Computed values

When Dy₂PS (space group R-3m) is calculated with DFT-r2SCAN, the ΔH_f is -2.16 eV per atom.
When In₁₁S₁₆ (space group R-3m) is calculated with linear response in r²SCAN, the electron-phonon mass enhancement parameter λ is 0.21.
When Cs₄BaP (space group P4/nmm) is calculated with DFT-r2SCAN, the atomic volume is 79.6 A^3/atom.
We ran DFT-r2SCAN on Zn₄Sn₃TaN₈ (space group Cm) and found that its net magnetization is 0.00 μB/atom.
When Gd₂Si₂O₇ (space group P2₁/c) is calculated with Boltzmann equation in r²SCAN, the ratio of coherence conductivity κ_c to total lattice thermal conductivity κ_L at 300 K (BTE with the r2SCAN functional) is 14.78 % and the mean relative phonon linewidth at 300 K (BTE, r2SCAN) is 1.84 %.
We ran HSE06 with spin-orbit coupling on K2CdPb (space group Cmcm) and found that its ΔE_valley (VBM, HSE06) is 0.000 meV.
When Pt2VO6 (space group I4/m) is calculated with r²SCAN+U, the ΔH_f is -1.26 eV per atom.
We ran DFT-PBEsol on Hf₂Ti₃NbC₂N₄(01-14) surface (space group P-3m1) and found that its surface energy γ is 1.64 J/m².
We ran Meep, on r²SCAN on Nb₁₇V₆Tc₈O₁₆ (space group P4/mmm) and found that its wire-grid polarizer extinction ratio at 365 nm is 36.0 dB and its wire-grid transmittance T at λ = 365 nm is 66 %.
When Sr₃FeWMoO₉ (space group P4mm) is calculated with DFT-r2SCAN, the ΔH_f is -2.62 eV per atom.
When ordered Sc₀.₁Al₀.₉N (space group P3m1) is calculated with DFT-HSE06, the theoretical VBM–CBM gap is 4.24 eV.
We ran DFT-r2SCAN on ordered ScGa₀.₅Al₂.₅ (space group I4/mmm) and found that its crystal density is 3.61 g/cc, its signed distance to the hull of all other phases (positive above) is 1 meV/atom, its E_coh is 4.09 eV per atom and its D(E_F) is 0.29 per eV per atom.
We ran DFT-r2SCAN on Nb₃C(120) surface (space group Pmmn) and found that its vacuum work function is 4.11 eV.
When CaDyTaWN₄ (space group Pmma) is calculated with DFT-r2SCAN, the ΔH_f is -1.36 eV per atom.
We ran DFT-r2SCAN on Pt₇I₈Br₆ (space group Cmce) and found that its bulk modulus B is 8 GPa.
We ran r²SCAN+D4 on Ta₂O₃(SeO₃)₂ (space group C2/m) and found that its atomic volume is 15.8 A^3/atom.